Q: What does PBEsol give for HgTiO₃ (space group R-3c) (-1% uniaxial deformation along [1-100])?
A: The m_h* (harmonic average over directions) is 3.457 m₀, the strain energy is 0.862 meV per atom and the tension-positive uniaxial stress is -2.292 GPa.